First-principles data

crystal  space group  system  functional  remark  result
monoclinic Nb2PdSe6  No. 12  neutral Nb self-interstitial, 27-atom cell  r²SCAN  -  N(E) within ~0.4 eV of E_F 0.305 states/eV per atom
tetragonal CsClF  No. 139  (110) surface, 6.0 Å film  SOGGA  -  E_vac − E_CBM 2.48 eV
Au2AgAl  P4/mmm  (110) surface, 4.4 Å film  AM05  -  N(E) within ~0.2 eV of E_F 0.525 states/eV per atom
Nb3Ni5Sb5  C2  (100) surface, 13.8 Å film  r²SCAN  -  γ_surf 1.74 J/m^2
YFeIrSi2  I-4m2  -  N12  doubtful: it includes the strain energy of another functional's geometry  heat of formation -1.08 eV per atom
orthorhombic Al2In3N2P3  No. 44  -  r2SCAN+D3(BJ)  -  mean atomic volume 18.8 A^3/atom
trigonal Zn7CdO8  No. 156  neutral O monovacancy (site 5 of 8), 64-atom cell  LDA  -  computed largest energy gap near the Fermi level 0.612 eV; computed highest occupied to lowest unoccupied eigenvalue gap 0.612 eV
tetragonal Cu8Ge  No. 139  (100) surface, 7.6 Å film  HSE  -  N(E) within ~0.2 eV of E_F 0.290 states/eV per atom
MnHg7S8  P-4m2  far pair  HSE  -  computed largest energy gap near the Fermi level 0.519 eV; computed highest occupied to lowest unoccupied eigenvalue gap 0.519 eV; total magnetic moment per cell 10 μ_B; highest spin moment of any atom 4.441 μ_B
Cs4ZnAs2  R-3m  -  vdW-DF3-opt1  doubtful: it includes the strain energy of another functional's geometry  heat of formation -0.50 eV per atom
orthorhombic GaIn2As2Sb  No. 25  neutral As monovacancy (site 3 of 4), 24-atom cell, from the pure elements  r²SCAN  -  formation energy E_f 2.70 eV
Ru2CoAl3  P4/mmm  (101) surface, 11.1 Å film  GGA-PBEsol  -  N(E) within ~0.2 eV of E_F 0.755 states/eV per atom
Hf3STe5  P3m1  As substituting for Te (site 5 of 5), 1 in 20  rVV10  -  N(E) within ~0.4 eV of E_F 0.248 states/eV per atom
KAgF5  C2/m  (100) surface, 4.2 Å film  r²SCAN  -  γ_surf 0.12 J/m^2
monoclinic Zn3ScMg  No. 11  -  r2SCAN+D3(BJ)  -  N(E) within ~0.4 eV of E_F 0.464 states/eV per atom
rhombohedral RuLiO3  No. 167  (11-20) surface, 10.1 Å film  GGA-PBEsol  -  work function 5.63 eV
rhombohedral NiPd2Ge4  No. 166  (11-20) surface, 7.7 Å film  HSE12s  -  computed energy gap 0.00 eV
rhombohedral Au3K3As2  No. 166  -  PET-OMat-S (machine-learned potential)  -  c44 7.45 GPa; ν (Hill average) 0.377; isotropic aggregate V_P 2.080 km s⁻¹; transverse wave speed c_T in a polycrystalline solid 0.924 km s⁻¹; θ_D from elastic constants 100.8 K
Mg6Hg4SeSTe8  Pm  -  HSE  -  mean interatomic distance between sulfur and its 4 nearest neighbouring atoms 2.606 angstrom; mean interatomic distance between selenium and its 4 nearest neighbouring atoms 2.709 angstrom
monoclinic Al3CuY2  No. 8  -  MACE-MPA-0 (machine-learned potential)  -  heat of formation -0.48 eV per atom
hexagonal Sn3Ni2  No. 194  -  TASK  -  N(E) within ~0.2 eV of E_F 0.302 states/eV per atom
CuScO2  -  slab model of the (11-20) surface, about 10 Å thick, with In for the outermost Sc  GGA-PBEsol  -  VBM depth below vacuum 4.54 eV
NbMo2  I4/mmm  (001) surface, 14.3 Å film  r2SCAN+SOC  -  N(E) within ~0.2 eV of E_F 1.095 states/eV per atom
monoclinic Zn2Fr2Te3  No. 12  (010) surface, 8.9 Å film  r2SCAN+D3(BJ)  doubtful: the cells may differ in a second way, such as a distortion that only some of them made, so their differences needn't come from the stated change  computed energy gap 2.26 eV
mu-Fe6Nb7  -  -  MEAM (force field)  -  mean atomic volume 15.0 A^3/atom
rhombohedral ZrSrPI  No. 160  (11-20) surface, 8.1 Å film  r²SCAN  -  γ_surf 0.62 J/m^2
tetragonal PtCoIr2  No. 99  (110) surface, 3.8 Å film  vdW-DF-C09  -  net magnetization 0.38 μB/atom
cubic CdCaRb2F6  No. 225  -  r²SCAN  -  cell parameter a 8.863 angstrom
tetragonal AlPtCa  No. 129  Hf atom occupying a Ca lattice site, 1 in 8  PET-OMat-S (machine-learned potential)  -  ΔE_sub 0.74 eV
CdSnGe2O7  Imma  -  HSE  -  computed largest energy gap near the Fermi level 2.470 eV; computed highest occupied to lowest unoccupied eigenvalue gap 2.470 eV
tetragonal AuPtCa2  No. 123  -  HSE03  -  computed energy gap 0.00 eV
monoclinic IrCuS2  No. 11  -  LDA+U  doubtful  harmonic mean of the directional hole effective masses 0.716 m_e